{"compound": "Na8Tl2Cl3F5Br2", "space_group": "Pm, #6", "method": "PET-MAD-S 1.6 (machine-learned potential)", "remark": "doubtful: the cell and its end members may not have kept one structure", "mixing enthalpy with respect to R-3m Na4TlCl4Br and R-3m Na4TlF4Br [meV atom⁻¹]": 27.26}